With optB88-vdW//rev-vdW-DF2, we obtain for CH3CH(CH3)NC(CH3)NC(CH3)CH3 adsorbed on Al/Cu-terminated θ-CuAl2(101) (remark: the same calculation in rev-vdW-DF2 missed its lab check on binding energies) a harmonic free energy of adsorption at 10 Pa (200 °C) of -0.76 eV, a harmonic free energy of adsorption at 10 Pa (300 °C) of -0.42 eV and a harmonic free energy of adsorption at 10 Pa (400 °C) of -0.10 eV. Calculations on HF adsorbed on Al-terminated Ni2Al3(10-11) with rev-vdW-DF2 (remark: this method missed its lab check on binding energies) yield a harmonic free energy of adsorption at 10 Pa (200 °C) of 0.60 eV, a harmonic free energy of adsorption at 10 Pa (300 °C) of 0.80 eV and a harmonic free energy of adsorption at 10 Pa (400 °C) of 1.00 eV. Calculations on Al(N(CH3)2)2F adsorbed on Al/Ru-terminated RuAl(110) with rev-vdW-DF2 (remark: this method missed its lab check on binding energies) yield a harmonic free energy of adsorption at 10 Pa (200 °C) of -1.33 eV, a harmonic free energy of adsorption at 10 Pa (300 °C) of -1.02 eV and a harmonic free energy of adsorption at 10 Pa (400 °C) of -0.71 eV. Calculations on CH3CH(CH3)CH3 on the Al-terminated (110) surface of D0₂₃ ZrAl3 with r2SCAN+rVV10//rev-vdW-DF2 (remark: the same calculation in rev-vdW-DF2 missed its lab check on binding energies) yield a harmonic free energy of adsorption at 10 Pa (200 °C) of 0.74 eV, a harmonic free energy of adsorption at 10 Pa (300 °C) of 0.95 eV and a harmonic free energy of adsorption at 10 Pa (400 °C) of 1.16 eV.